First-principles data

Within DFT (PBE), rhombohedral Br6CaPd (R-3, No. 148) is found to have a lowest zone-center optical phonon frequency (negative if imaginary) of 52.18 1/cm.
TiTa2MoCo8 (P3m1) was studied in MACE-MPA-0 (machine-learned potential), where its lowest zone-center optical phonon frequency (negative if imaginary) equals 72.38 1/cm.
Within MACE-MPA-0 (machine-learned potential), MgHfSi2O7 (C2) is found to have a lowest zone-center optical phonon frequency (negative if imaginary) of -31.56 1/cm.
Within PET-OMat-S (machine-learned potential), C7Sn (P3m1) is found to have a lowest zone-center optical phonon frequency (negative if imaginary) of 67.78 1/cm.